Calculated properties

[DFT (r2SCAN)] Zr3Al2O in P4132: Al NQCC (absolute value) = 5.98 MHz, highest NQR transition frequency for Al = 1.79 MHz, electric field gradient (EFG) V_zz at oxygen nuclei = 0.82 ×10²¹ V/m², oxygen electric field gradient (EFG) asymmetry parameter = 0.00, O NQCC (absolute value) = 0.511 MHz, highest NQR transition frequency for O = 0.153 MHz
[DFT (r2SCAN)] cubic Laves phase SrPt2: incompressibility = 131 GPa
[r2SCAN+rVV10] In2Se3 in C2/m: formation energy from the elements = -0.7 eV atom⁻¹; vs expt.: In2Se3 (hexagonal): formation enthalpy -343 kJ/mol, or -0.711 eV/atom
[DFT (r2SCAN)] Ni5Zn2Ge in I4/mmm: plasma frequency = 4.83 eV, root-mean-square Fermi velocity = 4.44 ×10⁵ m/s, bulk resistivity × electron mean free path = 9.85 ×10⁻¹⁶ Ω m², minimum unscreened plasma frequency = 4.30 eV, maximum plasma frequency = 5.75 eV, electrical resistivity times electron mean free path (ρ·λ) for transport along the best axis = 7.39 ×10⁻¹⁶ Ω m²
[DFT (r2SCAN)] LaY2P3 in P-3m1: colour parameter L* = 65, color coordinate a* = 2, CIE 1976 b* coordinate = 1, C*_ab = 2
[DFT (r2SCAN)] Au3Cd5 in I4/mcm: imaginary part of the interband dielectric function at 0.5 eV = 98, imaginary part of the interband dielectric function at 0.75 eV = 83, imaginary part of the interband dielectric function at 1 eV = 73, imaginary part of the interband dielectric function at 1.25 eV = 80, imaginary part of the interband dielectric function at 1.5 eV = 51, imaginary part of the interband dielectric function at 2 eV = 21
[DFT (r2SCAN)] Ta3VMo8 in Immm: imaginary part of the interband dielectric function at 3 eV = 22, imaginary part of the interband dielectric function at 5 eV = 20
[r2SCAN shifted to the HSE06 gap] EuBi(PO4)2 in I-4m2: n(E ⊥ c) at 589 nm = 1.85, index of refraction for c-polarized light (589 nm) = 1.97
[DFT (r2SCAN)] K4V2O3(SO4)4 in P-1: minimum sulfur–oxygen bond distance d_min = 1.44 Å, minimum vanadium–oxygen bond distance d_min = 1.57 Å, minimum potassium–oxygen bond distance d_min = 2.72 Å
[hybrid DFT (HSE06)] Rb3ZnO3 in C2/m: computed smallest valence-to-conduction band separation at the same k-point = 0.96 eV
[DFT (r2SCAN)] KPrO2 in R-3m: energy spacing of the two uppermost valence bands = 0.00 eV
[r2SCAN + SOC] NaLa3SiS7 in P63: Δ_SO = 0.14 eV, energy separation of the spin-split valence bands = 0.00 meV, k-linear spin-splitting coefficient of the valence band = 0.07 eV Å, spin splitting Δ_CB = 0.00 meV
[DFT (r2SCAN)] CaZn2In2 in I4/mmm: reflectivity at 450 nm = 64 %, reflectivity at 550 nm = 59 %, reflectivity at 633 nm = 61 %, reflectivity at 650 nm = 60 %
[DFT (r2SCAN)] WMo5 in Cmmm: incompressibility = 281 GPa
[DFT (r2SCAN)] AgZnPS4 in I-4: computed V(∂E_g^dir/∂V) = 1.33 eV, K = 40.3 GPa
[DFT (r2SCAN)] GdRhO3 in Pnma: m_h* along b = 1.5 mₑ, hole effective mass along a = 3.1 mₑ, m_h* along c = 4.0 mₑ